First-principles data

According to LAK, V5Ru4Pt intermetallic [P4/mmm] (on the lattice of V5Ru4Co) has an average DOS within approximately ±0.2 eV of the Fermi level of 0.893 states/eV per atom, a spin polarization near the Fermi level of 59.88 % and a maximum local spin moment of 1.516 μB.
At the r²SCAN level, HfRh5 [Cmmm] (at 4 GPa) shows an average DOS within approximately ±0.2 eV of the Fermi level of 1.040 states/eV per atom.
According to PBEsol, Co8Pt [I4/mmm] (-0.5% uniaxial strain along [110]) has a cell volume per atom of 11.0 A^3/atom.
At the r2SCAN+rVV10+SOC level, F2 H18 N2 Pb6 Pd1 [C2/m] shows a cell volume per atom of 15.2 A^3/atom.
At the v2-sregTM level, ScRhIn5 intermetallic [P4/mmm] (+0.5% uniaxial strain along [100]) shows an average DOS within approximately ±0.2 eV of the Fermi level of 0.326 states/eV per atom.
According to HSE06, BaLaMn2S5 [P4/mmm] (-0.75% biaxial strain in the (001) plane) has a maximum local spin moment of 4.152 μB.
According to vdW-DF2, FeCo2Pt4Ni intermetallic [P2/m] (remark: doubtful: it includes the strain energy of another functional's geometry) has a formation energy per atom of 0.05 eV per atom.
At the r2SCAN+SOC level, Hf4MnFe3 [P4/mmm] shows a total magnetic moment per atom of 0.05 μ_B/atom.